First-principles data

Crystal, Space group, Case, Theory, Remark, Formation enthalpy [eV]
Mo2CrN3, P-6m2, "neutral N interstitial, 24-atom cell, from the pure elements", DFT-LDA, doubtful: it includes the strain energy of another functional's geometry, 3.28